We ran HSE06@PBE on an isolated sheet of 2H-SnS<sub>2</sub> (P-3m1) (2 monolayers) and found that its ionization potential (IP) is 7.29 eV. As measured, SnS2 (P-3m1) has an ionisation energy of 6.44 eV (single crystal, 300 K, slight surface contamination, possible band bending, XPS).